* alpha-tellurium dioxide, substitutional Pt on the Te site: DFT (r2SCAN) (remark: a lower state may be missing; the spin is unsure; this charge state isn't settled) local magnetic moment on the Pt atom in charge state +3, within its PAW sphere 0.04 Bohr magnetons